DFT results

At the r²SCAN+rVV10 with HSE06 band edges level, orthorhombic MgTi2O5(110) on an orthorhombic Ca3VN3(100) substrate shows a valence band offset ΔEv (positive if lower in Ca3VN3) of -3.30 eV and a conduction band offset ΔEc (positive if lower in Ca3VN3) of -0.75 eV.